According to HSE06@PBE, Cd₂ZnSSe₂ (Cm) ((100)-plane biaxial strain: +2%) (remark: doubtful: the k-mesh, or the interpolation on it, may be too coarse) has a calculated band gap of 1.52 eV.